Calculated properties

La$_3$YSc$_4$Sb$_4$ [I4mm], sheared by +5.4% between the [001] and [100] axes by PET-MAD-S 1.6 (machine-learned potential) -> E(ε) − E(0) 6.809 meV/atom, shear stress component 1.423 GPa
MgAl$_2$Se$_4$ [I$\bar{4}$2m], under biaxial strain of +3% in the (001) plane, other dimensions fixed by r2SCAN+D3(BJ) -> E(ε) − E(0) 14.81 meV/atom, average in-plane stress (tensile positive) 2.985 GPa
InAl$_7$N$_5$AsP$_2$ [Pm], uniaxial strain ε = -2% along [010] by r2SCAN+D3(BJ)+SOC -> E(ε) − E(0) 3.420 meV/atom, σ$_{uniaxial}$ (tensile > 0) -4.007 GPa
zinc-blende AlN, under uniaxial strain of +4.5% in the [001] direction, other dimensions fixed by PBEsol+D3(BJ) -> E(ε) − E(0) 18.01 meV/atom, σ$_{uniaxial}$ (tensile > 0) 12.92 GPa
PbF$_4$ [I4/mmm], (001) plane strained biaxially by +1.5% by rev-vdW-DF2 -> E(ε) − E(0) 4.178 meV/atom, average in-plane stress (tensile positive) 2.974 GPa
L12 Pd3Sn [Pm-3m], +3% biaxial strain in the (110) plane, other dimensions held by vdW-DF3-opt1 -> E(ε) − E(0) 30.87 meV/atom, average in-plane stress (tensile positive) 9.712 GPa
LaCu$_2$InO$_4$ [P$\bar{3}$m1], under biaxial strain of +3% in the (0001) plane, other dimensions fixed by OFR2 -> E(ε) − E(0) 17.93 meV/atom, average in-plane stress (tensile positive) 5.870 GPa
Pb$_4$SnSTe$_4$ [R$\bar{3}$m], (10$\bar{1}$0) plane strained biaxially by -1% by DFT (r2SCAN) -> E(ε) − E(0) 1.565 meV/atom, average in-plane stress (tensile positive) -0.774 GPa
TiIrRhPt [Pmmm], under uniaxial strain of +3% in the [100] direction, other dimensions fixed by PET-OMAD-S (machine-learned potential) -> E(ε) − E(0) 15.24 meV/atom, σ$_{uniaxial}$ (tensile > 0) 10.73 GPa
InGa$_3$AlSb$_5$ [R3m], (0001) plane strained biaxially by -1% by DFT (r2SCAN) -> E(ε) − E(0) 2.201 meV/atom, average in-plane stress (tensile positive) -1.188 GPa
Ga3PAs2 [P3m1], +1.5% uniaxial strain along [0001], other dimensions held by GFN1-xTB (tight binding) -> E(ε) − E(0) 1.894 meV/atom, σ$_{uniaxial}$ (tensile > 0) 1.695 GPa
Ge$_2$Si [Imm2], uniaxial strain ε = -4.5% along [001] by GFN1-xTB (tight binding) -> E(ε) − E(0) 10.67 meV/atom, σ$_{uniaxial}$ (tensile > 0) -3.039 GPa
L12 TiPd3 [Pm-3m], -1% biaxial strain in the (001) plane by MEAM (force field) -> E(ε) − E(0) 1.297 meV/atom, average in-plane stress (tensile positive) -1.446 GPa
Pd$_2$CuSn$_4$ [R$\bar{3}$m], (10$\bar{1}$0) plane strained biaxially by -0.8% by MACE-MPA-0 (machine-learned potential) -> E(ε) − E(0) 0.599 meV/atom, average in-plane stress (tensile positive) -0.563 GPa
FeCo$_2$Ga [Fm$\bar{3}$m], under uniaxial strain of +1.5% in the [111] direction, other dimensions fixed by CHGNet 0.3.0 (machine-learned potential) -> E(ε) − E(0) 1.914 meV/atom, σ$_{uniaxial}$ (tensile > 0) 3.256 GPa
Zn$_2$Sn$_2$As$_3$Sb [C2], (001) plane strained biaxially by -1.6% by PET-MAD-S 1.6 (machine-learned potential) -> E(ε) − E(0) 4.344 meV/atom, average in-plane stress (tensile positive) -1.644 GPa
CuIn$_2$AsSe$_2$ [I$\bar{4}$m2], (001) plane strained biaxially by -1.5% by MACE-MPA-0 (machine-learned potential) -> E(ε) − E(0) 1.990 meV/atom, average in-plane stress (tensile positive) -0.769 GPa
Sn$_2$O$_3$ [C2/m], (001) plane strained biaxially by -2% by r2SCAN+D3(BJ) -> E(ε) − E(0) 5.275 meV/atom, average in-plane stress (tensile positive) -2.791 GPa
ZrMo2O8 [C2/m], +1.12% shear strain between [100] and [010] by PET-OMat-S+D3(BJ) (machine-learned potential) -> E(ε) − E(0) 0.263 meV/atom, shear stress component 0.496 GPa
LaLuAg$_2$Cu$_2$Zn$_6$ [Imm2], (010) plane strained biaxially by +1.6% by SevenNet-l3i5 (machine-learned potential) -> E(ε) − E(0) 3.069 meV/atom, average in-plane stress (tensile positive) 1.664 GPa
scheelite SrWO4 [I41/a], +0.75% uniaxial strain along [110] by DFT (r2SCAN) -> E(ε) − E(0) 0.256 meV/atom, σ$_{uniaxial}$ (tensile > 0) 0.748 GPa
InAlB$_2$N$_4$ [Pm], uniaxial strain ε = -1.5% along [001] by DFT (PBEsol) -> E(ε) − E(0) 2.625 meV/atom, σ$_{uniaxial}$ (tensile > 0) -6.026 GPa
orthorhombic tridymite (SiO$_2$) [C222$_1$], (100) plane strained biaxially by +2% by rigid-ion Morse (force field) -> E(ε) − E(0) 3.795 meV/atom, average in-plane stress (tensile positive) 2.087 GPa
Ga8TeSe7 [P3m1], -0.75% uniaxial strain along [11-20] by r2SCAN+D3(BJ) -> E(ε) − E(0) 0.416 meV/atom, σ$_{uniaxial}$ (tensile > 0) -0.709 GPa
BaScGeF [P4/nmm], under biaxial strain of +2% in the (110) plane, other dimensions fixed by DFT (PBEsol) -> E(ε) − E(0) 5.868 meV/atom, average in-plane stress (tensile positive) 1.840 GPa
LaPdGe$_2$Si [I4mm], (100) plane strained biaxially by -2% by DFT-LDA (remark: doubtful) -> E(ε) − E(0) 6.993 meV/atom
SrO$_2$ [Cmcm], uniaxial strain ε = -3% along [100] by GAM -> E(ε) − E(0) 1.116 meV/atom, σ$_{uniaxial}$ (tensile > 0) -0.489 GPa
MgCN$_2$ [R$\bar{3}$m], sheared by +1.5% between the [11$\bar{2}$0] and [1$\bar{1}$00] axes by DFT (r2SCAN) -> E(ε) − E(0) 0.419 meV/atom, shear stress component 0.824 GPa
ZnN$_6$ [C2], under biaxial strain of -2.4% in the (001) plane, other dimensions fixed by DFT (PBEsol) -> E(ε) − E(0) 2.657 meV/atom, average in-plane stress (tensile positive) -1.335 GPa
Li2TaBiO6 [R3], +1.5% biaxial strain in the (0001) plane, other dimensions held by r2SCAN+rVV10 -> E(ε) − E(0) 4.252 meV/atom, average in-plane stress (tensile positive) 4.045 GPa
ordered Ge$_{0.125}$Si$_{0.875}$ [I$\bar{4}$2m], under biaxial strain of +3% in the (001) plane, other dimensions fixed by DFT (PBEsol) -> E(ε) − E(0) 22.63 meV/atom, average in-plane stress (tensile positive) 5.585 GPa
ordered AlP$_{0.5}$Sb$_{0.5}$ [R3m], uniaxial strain ε = +0.75% along [0001] by MACE-MPA-0 (machine-learned potential) -> E(ε) − E(0) 0.444 meV/atom, σ$_{uniaxial}$ (tensile > 0) 0.758 GPa